[r2SCAN on HSE06 geometries] monoclinic HfO2 (space group P21/c), Ca on Hf's site next to F on O's site, charge 0, spin 1/2, on the O site with 3 Hf at a mean 2.08 Å, about C1 symmetry, nucleus: Ca with 1 F at 2.23 Å and 6 O at 2.25 to 2.38 Å, part of the defect, 2.35 Å from the atom with the most spin (remark: this charge is never the stable one): atomic spin population (Voronoi partitioning) = 0.014 electrons
[hybrid DFT (HSE06)] 4H-carborundum, Be incorporated on the C sublattice (BeC), 4H polytype, charge -1, spin 1/2, on the quasi-cubic site of C, about Cs symmetry, nucleus: Si with 3 C at 1.88 to 1.92 Å and 1 Be at 2.02 Å, 2.02 Å from the atom with the most spin, mean of 2 alike: atomic spin population (Voronoi partitioning) = 0.159 electrons, PAW-sphere s spin population of the atom = 0.019 electrons, p-projected spin magnetization within the atom's PAW sphere = 0.084 electrons, atomic d spin population ρd (PAW sphere) = 0.010 electrons